First-principles data

[r2SCAN] Ga2Sr3GeSi (Imm2): real dielectric function ε1(633 nm) = 11, imaginary part of the dielectric function at 633 nm = 13
[r2SCAN] PtPd2Fe2 (Immm): real dielectric function ε1(633 nm) = 1.7, imaginary part of the dielectric function at 633 nm = 27
[r2SCAN] SnAlPd14 (P4/mmm): real dielectric function ε1(633 nm) = -12, imaginary part of the dielectric function at 633 nm = 19
[r2SCAN] La2ScInO (P4/mmm): real dielectric function ε1(633 nm) = -0.85, imaginary part of the dielectric function at 633 nm = 17
[r2SCAN+rVV10] CoMgLa2Sb (P4/mmm): real dielectric function ε1(633 nm) = 7.3, imaginary part of the dielectric function at 633 nm = 12
[r2SCAN] Hf3Cu2Al4 (C2/m): real dielectric function ε1(633 nm) = 2.8, imaginary part of the dielectric function at 633 nm = 18
[r2SCAN] YAsSe (Pnma): real dielectric function ε1(633 nm) = 6.1, imaginary part of the dielectric function at 633 nm = 17
[r2SCAN] Cu3Se8 (R-3): real dielectric function ε1(633 nm) = 2.2, imaginary part of the dielectric function at 633 nm = 4.3
[r2SCAN] ScRh6Ga5 (Cmmm): real dielectric function ε1(633 nm) = 5.7, imaginary part of the dielectric function at 633 nm = 16
[r2SCAN] AlIrCa (Pbcm): real dielectric function ε1(633 nm) = 0.71, imaginary part of the dielectric function at 633 nm = 18
[r2SCAN] Mg2Sc6O (Fm-3m): real dielectric function ε1(633 nm) = -7.4, imaginary part of the dielectric function at 633 nm = 13
[r2SCAN] Au3Pd3Y2 (R32): real dielectric function ε1(633 nm) = 4.5, imaginary part of the dielectric function at 633 nm = 20
[r2SCAN] Sn2In2Mg (P4/mbm): real dielectric function ε1(633 nm) = -28, imaginary part of the dielectric function at 633 nm = 29
[r2SCAN] Mg5RhCu4 (P4/mmm): real dielectric function ε1(633 nm) = -18, imaginary part of the dielectric function at 633 nm = 14
[r2SCAN] Rh4YB4 (P42/n): real dielectric function ε1(633 nm) = 7.7, imaginary part of the dielectric function at 633 nm = 21
[r2SCAN] RuMg23La6 (Fm-3m): real dielectric function ε1(633 nm) = -15, imaginary part of the dielectric function at 633 nm = 22
[r2SCAN+rVV10] Y6Te5S (C2/m): real dielectric function ε1(633 nm) = -1.7, imaginary part of the dielectric function at 633 nm = 7.3
[r2SCAN] Al2Tc2LaB (P4/mmm): real dielectric function ε1(633 nm) = -3.4, imaginary part of the dielectric function at 633 nm = 14
[r2SCAN] Zn2Ag3Ba (Cmcm): real dielectric function ε1(633 nm) = -13, imaginary part of the dielectric function at 633 nm = 14
[r2SCAN] CuPd12La4 (Im-3m): real dielectric function ε1(633 nm) = 13, imaginary part of the dielectric function at 633 nm = 16
[r2SCAN] Ag6InSb (P-6m2): real dielectric function ε1(633 nm) = -19, imaginary part of the dielectric function at 633 nm = 16
[r2SCAN] PtBa2Si (P21/m): real dielectric function ε1(633 nm) = 3.0, imaginary part of the dielectric function at 633 nm = 11
[r2SCAN] GaMnSi (I4/mmm): real dielectric function ε1(633 nm) = 14, imaginary part of the dielectric function at 633 nm = 7.3
[r2SCAN] BiGaSc2 (Cmcm): real dielectric function ε1(633 nm) = 5.0, imaginary part of the dielectric function at 633 nm = 20